formula & space group & system & theory & remark & result \\
\hline
initially clean Al(111) surface with O at a coverage of 3.6 × 10¹⁴ cm⁻² & - & recoil ejection of AlO from the surface, outward-normal kick to the whole AlO group incl. shared ligands, 6 Al-Al, 1 Al-O and 2 O-Al bonds to the surface, Al 0.61 Å below the highest atom, 0.83 nm² cell, 0 K & DFT-r2SCAN & - & mean Bader charge of the Al bonded to it (before the kick) 0.36 e; mean Bader charge of the O bonded to it (before the kick) -1.74 e \\
Al1 Ni1 & #221 & lanthanum replacing nickel (La$_{Ni}$), element-rich limits at μ$_{i}$ = μ$_{i}$(pure element) or where a vacancy formation energy reaches zero, other compounds neglected & optB86b-vdW on r2SCAN geometries & not checked against measurements; may not be converged with the cell's size & solution energy (Ni-rich, La from bulk La) 5.59 eV; solution energy (Al-rich, La from bulk La) 4.53 eV \\
amorphous In-Ga-Zn oxide (In:Ga:Zn = 3:1:1) & - & O atom (of a hydroxyl; neighbours In at 2.23 Å (which has 6 O), In at 2.24 Å (6 O), Zn at 2.34 Å (6 O); H at 0.974 Å; 0.97 Å from the defect) at interstitial H (charge +1; as a hydroxyl; nearest metals In at 2.4 Å, Zn at 2.5 Å, Zn at 2.6 Å, In at 2.6 Å and In at 2.6 Å), 1 eV broadening, energy scale calibrated to ZnO's measured peak & r2SCAN with half a core hole & such values missed their lab check; a learned potential made the glass & onset of the O K-edge absorption (where the cross-section reaches 0.25 Mb) 533.12 eV; centroid of the O K-edge absorption (over 528 to 548 eV) 539.94 eV; peak energy of the O K-edge absorption (1st of 2 peaks) 535.3 eV; peak energy of the O K-edge absorption (2nd of 2 peaks) 541.0 eV \\
Hf$_{0.5}$Zr$_{0.5}$O$_{2}$, tetragonal, S.G. P42/nmc & - & in-plane cell vectors of the polar phase's (011) plane scaled by -3% biaxial strain, own orientation of lowest energy, one special quasi-random Hf$_{16}$Zr$_{16}$O$_{64}$ cell & r2SCAN+rVV10 & this method missed its lab check; the tetragonal cell is distorted, and is tetragonal only on average & energy relative to the polar Pca21 film -38.6 meV per formula unit \\
oxygen interstitial close to the amorphous HfO$_{2}$/amorphous InGaZn$_{4}$O$_{7}$ interface & - & z = 0.1 Å into a-HfO$_{2}$ (z = 0 at interface 2), nearest bonded atoms 1 O at q = +2, 2 Hf and 1 In at q = -2 & TASK & one site in one model; a metastable level in HSE06; the glass itself may hold the carrier; the defect moves or rebonds away from this site; not converged with the cell's size; the same calculation in HSE06 missed its lab check & transition level above valence band of amorphous InGaZn4O7 (+1/-2) 0.78 eV \\
the gas-phase protolysis Si(CH3)3(N(CH3)2) + HBr → SiBr(CH3)2(N(CH3)2) + CH4 & - & - & PBE0-D3(BJ)//ωB97X-D3(BJ) & - & reaction enthalpy at 298 K -121.1 kJ/mol \\
Ga1 In1 O4 Zn1 & #160 & strontium replacing zinc (Sr$_{Zn}$), ordered cell, neutral defect density 1e20 cm⁻³ & r2SCAN + T-matrix and Boltzmann transport & this method missed its lab check; the real, disordered material conducts heat much less well & mean phonon-defect scattering rate from the force-constant change alone (0.5 THz) 0.21 ns⁻¹; mean phonon-defect scattering rate from the force-constant change alone (1 THz) 4.6 ns⁻¹; mean phonon-defect scattering rate from the force-constant change alone (1.5 THz) 57 ns⁻¹; mean phonon-defect scattering rate from the force-constant change alone (2 THz) 130 ns⁻¹; mean phonon-defect scattering rate from the force-constant change alone (3 THz) 69 ns⁻¹; mean phonon-defect scattering rate from the force-constant change alone (4 THz) 38 ns⁻¹ \\
Si(100)-(2×1)-H phase with all dimers doubly occupied as H–Si–Si–H & - & band of the antisymmetric Si-C stretch of CH3 bonded to Si (mixed with the rock of CH3 bonded to Si; 2 modes per cell) at the reacting site after the step Si-H* + SiMe3(NMe2) → Si-SiMe3* + HNMe2, A$_{cell}$ = 1.2 nm² & rev-vdW-DF2 & the product may have lower forms & mean length of the stretching bonds 1.886 Å \\
chlorine outdiffusion at the copper (100) surface & - & areal density 1.7 Cl nm⁻², outward hop from the lowest-energy site between 2.15 and 4.3 Å deep to the lowest-energy on-surface site & RPBE + harmonic transition-state theory on rescaled rev-vdW-DF2 geometries and vibrations & not checked against measurements; metastable, as a structure with a displaced host atom lies over 1 eV lower; a lower route may have been missed; the saddle leads to a state with a displaced host atom & log10 of the rate constant in s⁻¹ (200 °C) 12.0; log10 of the rate constant in s⁻¹ (300 °C) 12.1; log10 of the rate constant in s⁻¹ (400 °C) 12.2 \\
hydroxylated monoclinic HfO$_{2}$(001) with 7.6 bridging OH/nm² & - & reaction O-H* + Ta(NtBu)(NEt2)3 → O-Ta(NtBu)(NEt2)2* + HNEt2 (first ligand exchange), lateral cell area of 1.06 nm² & RPBE//r2SCAN+rVV10 & r2SCAN+rVV10 missed its lab check on barriers; a lower path may exist; the path ends above the lowest product, and the step's own rise may be far lower & overall barrier (largest rise from any state to a later one, desorption included) 2.40 eV \\
gaseous MoF5(NiPr2) & - & name: (diisopropylamido)pentafluoromolybdenum & ωB97M-V without VV10//ωB97X-D3(BJ) & not checked against measurements & mean static electronic polarizability 19.9 Å³ \\
amorphous In-Ga oxide (In:Ga = 1:2) & - & O atom (neighbours Ga at 1.81 Å (which has 4 O), Ga at 1.88 Å (5 O), In at 2.14 Å (6 O)), defect-free, quenched sample 6, 1 eV broadening, energy scale calibrated to ZnO's measured peak & r2SCAN with half a core hole & such values missed their lab check; a learned potential made the glass & onset of the O K-edge absorption (where the cross-section reaches 0.25 Mb) 532.51 eV; centroid of the O K-edge absorption (over 528 to 548 eV) 539.40 eV; peak energy of the O K-edge absorption (1st of 4 peaks) 534.4 eV; peak energy of the O K-edge absorption (2nd of 4 peaks) 536.3 eV; peak energy of the O K-edge absorption (3rd of 4 peaks) 539.7 eV; peak energy of the O K-edge absorption (4th of 4 peaks) 545.1 eV \\
AlN(10-10), with one NH2 on each top Al and one H on each top N & - & reaction N-AlMeCl* + H → N-AlCl* + CH4 (ligand's removal by a hydrogen atom; following N-H* + AlMe2Cl → N-AlMeCl* + CH4; the grafted Al is bonded to one N and one NH2 of the surface), 0.93 nm² cell & rev-vdW-DF2//r2SCAN+rVV10 & not checked against measurements & adsorption energy before reaction (negative if bound) -0.12 eV; reaction energy (from the separated reactants to the separated products) -1.41 eV; reaction energy (from the separated reactants to the adsorbed products, before desorption) -1.55 eV; desorption energy of the gaseous product 0.14 eV \\
HfO$_{2}$ on (001) silicon & - & O atom (bonded to 1 Si at 1.63 Å and 1 Hf at 2.08 Å with an angle of 131°; 2.0 Å from the defect's centre; 0.9 Å into the amorphous HfO2 from the interface) at a Si vacancy (charge 0; 0.4 Å into the Si from the interface) in a stack & r2SCAN ΔSCF on HSE06 geometries & atoms' shifts narrowly missed their lab check; one small model of the interface & core-level O 1s binding-energy shift (relative to the same atom without the defect) -1.58 eV \\
clean Ta(110) & - & Cl atom (in Cl3Hf; bonded to Hf, and to 3 Ta of the surface; one of 2 alike) of the adsorbed product of the step HfCl4 → HfCl3* + Cl*, coverage = 0.81/nm2 & r2SCAN on r2SCAN+rVV10 geometries & the product may have lower forms & Bader charge of Cl (ground state) -0.78 e; Bader charge of Cl (with the core hole, counting its charge) -0.23 e; adsorbate's gain of Bader electrons with the core hole (which overstates the charge transfer) 0.61 \\
Be+Hf co-substituted GaN in the zinc blende structure (cation site fractions: Be 12.5%, Hf 12.5%) & - & fully relaxed Ga$_{36}$Be$_{6}$Hf$_{6}$N$_{48}$ supercell, one special quasi-random structure & DFT-r2SCAN & not checked against measurements & energy relative to the wurtzite phase 5.6 meV per formula unit \\